DFT results

Task: estimate the one-shot HSE06 on r²SCAN+rVV10 orbitals and geometries result for a freestanding Hf₀.₅Zr₀.₅O₂ membrane with (-111) faces and 6 cation layers, derived from the monoclinic P21/c polymorph (Hf and Zr in alternate planes, with 2 H2O taken up on each face, doped with 1 Ti for Hf per 44 Å² cell, dopants in the outermost cation layer at the face with the higher vacuum level before doping) (remark: not checked against measurements; sensitive to the arrangement of H; the k-mesh can miss a band edge).
Answer: ionization energy of the face with the higher pre-doping vacuum level 7.40 eV, IE at the face with the lower vacuum level in the undoped film 7.24 eV, electron affinity at the face with the higher vacuum level before doping 2.29 eV, electron affinity on the side that had the lower vacuum level in the undoped film 2.13 eV and calculated band gap (counting any surface states) 5.11 eV

Task: estimate the DFT-HSE06 result for a Si antisite on the C site in 3C-SiC (3C polytype, charge +1, spin 1/2, about Cs symmetry, nucleus: C with 4 Si at 1.85 to 1.91 Å, 3.15 Å from the atom with the most spin, mean of 2 alike).
Answer: ¹³C Fermi contact term a 11.9 MHz, dipolar part of the ¹³C hyperfine interaction, (A∥ − A_iso)/2 7.68 MHz, site spin magnetisation (Voronoi-cell integration) 0.070 electrons, integrated s spin density inside the atomic PAW sphere 0.003 electrons and PAW-sphere p spin population of the atom 0.041 electrons